Computed values

crystal & case & method & remark & result \\
\hline
Si dangling bond (backed by two Si and one O) near the interface of SiO2 on Si(001) under 1.5% biaxial tension & z = 0.8 Å into Si, with z = 0 at interface 2 & TASK & one site in one model; one charge is only metastable; the same calculation in HSE06 failed its lab check & E(0/-1) − E_V, with E_V of Si 1.20 eV \\
a Si dangling bond (backed by two Si and one O) near the interface of HfO2 on Si(001) & 0.5 Å into the Si from interface 1, the upper (001) face of Si against HfO2 & HISS & one site in one model; the same calculation in HSE06 failed its lab check & E(+1/0) − E_V, with E_V of Si 0.42 eV; E(0/-1) − E_V, with E_V of Si 1.36 eV \\